DFT results

Crystal & Symmetry & Method & Result \\
\hline
Ca2WMoO8 & I-4 & G0W0 from r2SCAN & calculated direct–fundamental quasiparticle gap difference (G₀W₀, electron–hole interaction neglected) 0.00 eV \\
sodalite-type Ca4Al6O12Te & - & r²SCAN & net magnetization 0.0 Bohr magnetons per atom \\